First-principles data

Crystal & Space group & Case & Method & Remark & Result \\
\hline
Re₂WS₄Se₂ & P6̄m2, no. 187 & - & r²SCAN+D3(BJ) & doubtful & spin polarization near the Fermi level 46.78 %; highest spin moment of any atom 0.594 μ_B \\
ZrMn6Ge6 & P6/mmm & spins parallel & HSE06 & doubtful & spin polarization near the Fermi level -29.00 % \\
Ba2DyBiO6 & Fm-3m & - & r²SCAN & - & spin polarization near the Fermi level -95.98 %; highest spin moment of any atom 4.951 μ_B \\
PrKS₂ & R3̄m, no. 166 & - & r²SCAN & - & spin polarization near the Fermi level 100 %; highest spin moment of any atom 1.897 μ_B \\